Q: What does harmonic transition-state theory on r²SCAN+rVV10//rev-vdW-DF2 give for the surface step CH<sub>3</sub>CNCH<sub>2</sub>* → CH<sub>3</sub>C* + CH<sub>2</sub>N* on aluminum/copper-terminated θ-CuAl<sub>2</sub>(101) (remark: the same calculation in rev-vdW-DF2 missed its lab check on barriers)?
A: The 200 °C forward rate constant, log10(k/s⁻¹) is -1.8, the 300 °C forward rate constant, log10(k/s⁻¹) is 0.8 and the 400 °C forward rate constant, log10(k/s⁻¹) is 2.7.

Q: What does HISS give for vanadium (V, which isn't a vacancy) on Ge's site in rutile GeO2 in P42/mnm (net spin 0 μB at charge +1 and 1 μB at charge 0) (remark: such values missed their lab check)?
A: The E<sub>em</sub>^vert (e⁻ capture, initial q = +1) is 2.89 eV and the E<sub>opt</sub> (vertical), hole photoionization to the valence band from charge +1 is 2.15 eV.

Q: What does r2SCAN give for one impact of a neutral 75 eV Ar atom on MoS<sub>2</sub> in the monolayer limit (normal incidence (polar angle 0°), impact parameter 0.1 Å to the highest atom (S), 0.10 Å to top S and 1.73 Å to Mo 1.6 Å below the top, slab temperature 0 K, at the force maximum on the projectile) (remark: not checked against measurements; one trajectory, not a mean)?
A: The E<sub>pot</sub> relative to the resting slab plus the isolated projectile is 34.44 eV.

Q: What does HISS give for the fluorine-sulfur pair (FO–SO) in α-quartz silicon dioxide (overall spin moment 1 μB when the defect charge is 0, 0 μB when it is -1, metastable arrangement when it is 0) (remark: it has rearranged away from the named sites; one charge is never the lowest (negative U); such values missed their lab check)?
A: The reorganization energy in charge state 0, from the optimized geometry of charge state -1 is 1.96 eV and the reorganization energy in charge state -1, from the optimized geometry of charge state 0 is 3.58 eV.

Q: What does harmonic transition-state theory on r²SCAN+rVV10//rev-vdW-DF2 give for Ir(CH<sub>2</sub>CHCH<sub>2</sub>)<sub>3</sub>* + O* → Ir(CH<sub>2</sub>CHCH<sub>2</sub>)<sub>2</sub>(CH<sub>2</sub>CHCH)* + OH* on Ir(211) (7.7 O/nm² precoverage) (slab area 1.82 × 10⁻¹⁴ cm² per cell) (remark: the same calculation in rev-vdW-DF2 missed its lab check on clean surfaces' barriers; a lower path, on which other bonds change too, may exist; may be too fast, as any rise to the separated fragments isn't counted)?
A: The log10 of the forward rate coefficient in s⁻¹ per surface site at 200 °C, for unit coverages of the reactants is 5.5, the log10 of the forward rate coefficient in s⁻¹ per surface site at 300 °C, for unit coverages of the reactants is 6.4 and the log10 of the forward rate coefficient in s⁻¹ per surface site at 400 °C, for unit coverages of the reactants is 7.1.

Task: estimate the rev-vdW-DF2 result for the reaction CH3CH2OH* → CH3CHOH* + H* on Ru(0001) precovered with 2.9 PF3 per nm² (1.02 nm² cell).
Answer: C-H separation at the saddle point for the dissociating bond 1.54 Å, magnitude of the imaginary vibrational wavenumber at the saddle point, slab kept rigid 956 cm-1, net adsorbate charge at the transition state from Bader analysis -0.04 e and zero-point energy correction to the forward activation energy -0.17 eV

Task: estimate the r²SCAN+rVV10 result for Cl-exchanged OH,H-co-terminated Ge(100)-(2×1) (one OH and one H per dimer, every OH on the same side of the row) with 3.1 OH per nm² converted to Cl (periodic surface cell, 1.28 nm² in area).
Answer: mean net atomic charge (Bader) of added Cl with 1 Ge neighbours -0.55 e and mean length of the Cl-Ge bonds formed by added Cl with Ge coordination number 1 2.177 Å

Q: What does DD-r²SCAN give for lanthanum incorporated on the zirconium sublattice (LaZr) in m-zirconium dioxide (total magnetic moment 2 μB for q = +1 and 1 μB for q = 0) (remark: the same atoms are lower as another defect; such values missed their lab check)?
A: The effective harmonic phonon energy of the q = +1 potential energy curve in the +1/0 configuration coordinate diagram is 37 meV, the reorganization energy in charge state 0, from the optimized geometry of charge state +1 is 1.48 eV, the S<sub>HR</sub> in charge state 0, from the geometry of charge state +1 is 35, the effective harmonic phonon energy of the q = 0 potential energy curve in the +1/0 configuration coordinate diagram is 38 meV and the 0 K emission peak width (FWHM) for capture of a CBM electron by the +1 charge state is 0.67 eV.

Q: What does PBEsol on rescaled r²SCAN geometries give for a free-standing 2.84 nm thick (111) film of Al2Sc in Fd-3m (25 atomic layers, both faces Al-terminated and cut 1.64 Å above the next Sc layer)?
A: The Fermi-level DOS per atom is 0.564 states/(eV atom).

Task: estimate the r²SCAN with semicore states result for an O atom (bonded to 1 In and 2 Ga at 1.83 to 2.04 Å) in a-InGaZnO (In:Ga:Zn = 2:3:1) (undefected host, quenched structure no. 6) (remark: such values missed their lab check; a learned potential made the glass).
Answer: nuclear quadrupole coupling constant C_Q of ¹⁷O 4.58 MHz

Task: estimate the r²SCAN on HSE06 geometries result for the boron-manganese pair (BGa–MnGa) in wurtzite gallium(III) nitride (charge 0, spin 2, about C1 symmetry, nucleus: Ga with 4 N at 1.93 to 1.99 Å, 3.12 Å from the atom with the most spin).
Answer: nuclear quadrupole coupling constant (NQCC) of gallium-69 -7.22 MHz and Voronoi spin population of the atom 0.011 electrons

Task: estimate the r²SCAN+rVV10 on rev-vdW-DF2 geometries result for an ordered monolayer of the carboxylic acid C19H38O2 (R-COOH → RCOO* + H*, R = octadecyl, H* on a surface anion) on bare AlN(10-10) (4.32 molecules per nm², 2 per cell) (remark: this kind of calculation missed its lab check; such changes were mostly too negative).
Answer: ΔWF upon coating (vacuum-level offset, band bending not included) -0.62 eV

Task: estimate the LDA on r²SCAN+rVV10 geometries result for a shorted PbZr<sub>0.5</sub>Ti<sub>0.5</sub>O<sub>3</sub>-based FeCAP (P4mm phase, (001) orientation) with Ni(001) electrodes (17 cation planes (monodomain), PbO termination, ordered alloy, fcc nickel electrodes strained to the film) (remark: the same calculation in r2SCAN+rVV10 missed its lab check; an interface reacted; includes any change in the interface's bonding).
Answer: change in electron Schottky barrier height on polarization reversal (P away from minus toward the electrode) 0.19 eV

Q: What does RPBE//rev-vdW-DF2 give for the SiHCl<sub>3</sub>* → SiCl<sub>3</sub>* + H* elementary reaction on Si-terminated PtSi ((011) facet, axes b < a < c) with an Pt precoverage of 17.7 per nm² (slab area 1.58 × 10⁻¹⁴ cm² per cell) (remark: the saddle is mainly another motion than the bond's breaking)?
A: The transition-state energy relative to the gas-phase reactant is 0.34 eV.

Q: What does r²SCAN+rVV10 give for a gain peak (mostly the antisymmetric deformation of CH3 bonded to C) in the infrared difference spectrum (after less before, reacting groups only, field normal to the surface, 20 cm-1 line width) of the step Ru(dmbd)(CO)3 → Ru(dmbd)(CO)2* + CO (dmbd = 2,3-dimethylbutadiene) on hydroxyl-terminated α-Al<sub>2</sub>O<sub>3</sub>(0001) (15.3 μ-OH/nm²) (computational cell 1.4 nm² in area) (remark: such values missed their lab check in r2SCAN+rVV10; the product may have lower forms)?
A: The harmonic frequency ω is 1502 cm-1.

Task: estimate the HSE06 ΔSCF on r²SCAN geometries result for a Zn atom (neighbours O at 2.01, 2.08, 2.11, 2.13, 2.18 and 2.43 Å; nearest metal Ga at 2.77 Å; 3.75 Å from the defect) at an O vacancy (charge +2; the missing O was bonded to 3 In; nearest metals In at 2.5 Å, In at 2.6 Å, In at 3.0 Å, Zn at 3.2 Å and Zn at 3.4 Å) in a-InGaZnO (In:Ga:Zn = 3:1:2) (remark: not checked against measurements; a learned potential made the glass; without the cell's charged background, about 0.2 eV higher per unit of positive charge).
Answer: Zn 2p binding energy relative to the average for zinc in the defect-free film -0.15 eV

Task: estimate the rev-vdW-DF2//r²SCAN+rVV10 result for the reaction O(surface) + H2S(g) → S(surface) + H2O(g) on initially bare rutile TiO2(110), after replacing 1.7 O per nm² by S (1.15 nm² cell) (remark: not checked against measurements; sensitive to the slab's thickness).
Answer: mean energy change of the reaction on going from zero to this coverage 0.67 eV and mean reaction energy between 0.9 nm⁻² and this coverage 0.67 eV

Q: What does HSE06 give for interstitial H near the Al<sub>2</sub>O<sub>3</sub>/In-terminated InAs(001) interface (7.1 Å into the InAs from interface 1, the upper cation-terminated (001) face of InAs against Al2O3, bonded to 1 As at charge +1, bonded to 1 In at charge -1) (remark: one site in one model)?
A: The integrated spin density in charge state 0 is 1 Bohr magnetons, the shortest bond length of the H atom, to As, charge state 0 is 1.562 Å, the partial charge of the hydrogen atom from intrinsic atomic orbitals, charge state 0 is -0.02 e and the Hirshfeld spin population of the most spin-polarized atom, In, charge state 0 is 0.27 Bohr magnetons.

Task: estimate the r2SCAN result for Mn at the Ru(0001)/N-terminated wurtzite AlN(000-1) coincidence interface (one solute atom per 0.76 nm², with AlN strained 0.5% and 0.5% to fit a 4:3 surface-cell match at 30° rotation) (remark: this method missed its lab check; an idealized interface, with no sites tried inside the AlN; includes a transfer of charge that parted faces wouldn't have).
Answer: change in ideal work of separation per segregant atom, Rice-Wang thermodynamic model, segregant on the AlN fracture surface (negative if embrittling) -1.71 eV and ΔW<sub>sep</sub> (solute on the AlN fracture surface) -0.36 J/m²

Q: What does PBEsol ΔSCF on r²SCAN+rVV10 geometries give for a Si atom (in C3H9Si; bonded to 3 C, and to O of the surface) of reacted SiMe3F (split into C3H9Si (on O) and F (on Hf)) on hydroxylated monoclinic HfO2(-111), with 2.3 terminal OH and 2.3 bridging OH per nm² (coverage 0.76 per nm²) (remark: its lab check passed, but had no case like this; other products may be lower)?
A: The BE(Si 2p3/2) relative to E<sub>vac</sub> of the surface prior to adsorption (single-line experimental calibration) is 106.38 eV.

Task: estimate the HSE06 on r²SCAN geometries result for an In atom (bonded to 6 O; to 5 O without the defect; 3.18 Å from the defect) at interstitial H (charge -1; as a hydroxyl; nearest metals In at 2.6 Å, In at 2.7 Å, In at 3.2 Å, In at 3.2 Å and In at 3.4 Å) in a-InZnO (In:Zn = 1:1) (remark: such values missed their lab check, which had only other elements; a learned potential made the glass; it may ionize in a larger cell; metals trap two of the electrons, and in HSE06 such forms are almost never as stable as charge +1; the sign means little, as η is near 1).
Answer: indium-115 quadrupolar coupling C_Q -315 MHz

Task: estimate the PBEsol result for Ag at the Σ5 (310)[001] symmetric tilt grain boundary in bcc W (one solute atom per 0.79 nm²) (remark: the same calculation in r2SCAN missed its lab check).
Answer: E<sub>seg</sub>,min (from a bulk W substitutional site, negative if bound) -0.84 eV

Task: estimate the PBEsol result for Cl<sub>i</sub> diffusion in zinc-blende gallium(III) phosphide in F-43m, #216 (path: the lowest for long-range travel, charge -1) (remark: a rival form or path lies close; not checked against measurements).
Answer: pressure derivative of the migration barrier, dE_m/dP 0.8 Å³, rate of change of the diffusion barrier with equibiaxial tensile strain in the (001) plane, lowest value over orientations -13 meV/%, biaxial strain sensitivity of the activation energy for migration, (001) plane, tension positive, signed maximum over orientations 11 meV/%, lowest (signed) strain coefficient of the migration energy among orientations, under uniaxial tension along [110] -61 meV/% and maximum strain derivative of the migration barrier over orientations, uniaxial stress along [110] (tensile strain positive) 48 meV/%

Task: estimate the ωB97M-V/SMD//B3LYP-D4 result for the reaction of Si(NH<sub>2</sub>)<sub>2</sub>(OH)-NH<sub>2</sub> (Si3N4 cluster model) with two HF in water to break the Si–N bond (with 3 extra water molecules treated explicitly, 1 mol L⁻¹ preassembled etchant, via an associative pathway) (remark: this method missed its lab check; ωB97M-V's Si-N barriers are far below those from measured etch rates).
Answer: gas-phase electronic energy component of the Gibbs free energy of activation at 25 °C 35.8 kJ/mol, continuum solvation component of the Gibbs free energy barrier at 25 °C 23.2 kJ/mol, ΔZPVE term in ΔG‡ (25 °C) -12.6 kJ/mol, thermal enthalpy component of the free energy barrier at 25 °C 0.1 kJ/mol and entropic contribution (−TΔS‡) to the Gibbs free energy of activation at 25 °C 1.1 kJ/mol

Q: What does r2SCAN give for a Ga atom (bonded to 5 O; 3.58 Å from the defect) at an O vacancy (charge +2; the missing O was bonded to 2 In and 1 Ga; nearest metals In at 2.3 Å, Ga at 2.7 Å, In at 2.8 Å, Ga at 3.1 Å and Ga at 3.3 Å) in a-InGaZnO (In:Ga:Zn = 1:4:1) (remark: not checked against measurements; a learned potential made the glass; without the cell's charged background, about 0.2 eV higher per unit of positive charge; with the core hole its sign may differ)?
A: The initial-state ΔBE(Ga 1s) vs. the Ga mean in the defect-free film is -0.41 eV and the initial-state Ga 1s core-level shift (CLS) from the same atom's binding energy in the pristine structure is 0.05 eV.

Q: What does r²SCAN with half a core hole give for an O atom (neighbours Ga at 1.81 Å (which has 4 O), Ga at 1.86 Å (5 O), Zn at 2.00 Å (4 O)) in a-GaZnO (Ga:Zn = 2:1) (quenched sample no. 1, free of defects, convolved with a 1 eV broadening function, energies calibrated on the observed peak of ZnO) (remark: not checked against measurements; a learned potential made the glass)?
A: The cross section at the 1st of 3 maxima in the O K-edge NEXAFS spectrum is 1.23 Mb, the O K-edge absorption cross section at the 2nd of 3 peaks is 0.70 Mb and the O K-edge XAS peak height (absolute cross section, 3rd of 3 peaks) is 0.65 Mb.

Q: What does HISS give for C interstitial near the nitrided SiO<sub>2</sub>/4H-SiC interface on the polar (0001) and (000-1) faces (1.8 Å into the amorphous SiO2 from interface 1, the Si face, (0001), of 4H-SiC against nitrided SiO2, bonded to 1 C + 1 H at charge +2, bonded to 1 C + 2 Si at charge -2) (remark: one site in one model; its rebonding leaves an atom further out short of a bond; the defect moves or rebonds away from this site; not converged with the cell's size; the same calculation in HSE06 missed its lab check)?
A: The effective correlation energy U for defect charge q = +1 is -0.16 eV.

Q: What does r²SCAN+rVV10 give for the ligand transfer O* + NbF5 → O-NbF4* + F*, which hands F to a top Sn atom (originally bonded to 5 O) on bare (110) surface of rutile SnO<sub>2</sub> (periodic surface cell, 1.29 nm² in area) (remark: sensitive to the slab's thickness)?
A: The zero-point energy correction to the pre-reaction adsorption energy is 0.05 eV.

Task: estimate the r2SCAN result for vacancy-mediated lithium diffusion in trigonal tantalum hemicarbide in P-3m1, #164 (Ta-site species + V_Ta pair, chemical-potential range cut off by elemental precipitation or spontaneous vacancies, stability against other compounds not imposed) (remark: this method missed its lab check; diffusion in real samples may be far faster).
Answer: activation energy of diffusion with equilibrium vacancies, Ta-rich 8.11 eV and activation energy of diffusion with equilibrium vacancies, C-rich 7.01 eV

Q: What does PBEsol on HSE06 geometries give for sulfur incorporated on the oxygen sublattice (SO) in ordered Hf<sub>0.5</sub>Zr<sub>0.5</sub>O<sub>2</sub> in Pc, #7 (polar orthorhombic phase, Hf and Zr in alternate (001) planes, charge -1, spin 1/2, on the O site with 1 Hf and 2 Zr at a mean 2.11 Å, about C1 symmetry, nucleus: Zr with 7 O at 2.09 to 2.22 Å, 3.19 Å from the atom with the most spin) (remark: hardly checked against measurements for such a metal; the orbital term is left out, and may be large; the isotropic part lacks core polarization)?
A: The axial hyperfine parameter b of ⁹¹Zr (defined by A∥ = a + 2b) is -6.42 MHz.

Task: estimate the r²SCAN+rVV10 result for the band of the skeletal bend at SiH2 bonded to N and O (mixed with the skeletal bend at C bonded to three C and N; rock of CH3 bonded to C; one mode per cell) at the reacting site before the step O-SiH2(NHtBu)* + H2O → O-SiH2(OH)* + tBuNH2 (earlier: SiH2(NHtBu)2 binds at O-H and loses NHtBu as tBuNH2) on amorphous InGaZnO4 with 6.9 OH per nm² (1.2 nm² cell) (remark: one small patch, and a learned potential made the glass).
Answer: fraction of the band's vibrational character from the assigned motion 32 %

Q: What does PBEsol give for palladium incorporated on the magnesium sublattice (PdMg) in periclase (magnesia) (in the q = +2 charge state)?
A: The d(Pd–O) for the 6 closest O atoms is 2.02 Å and the radial force constant k<sub>r</sub> between Pd and each of its 6 nearest O neighbours is 9.9 eV/Å².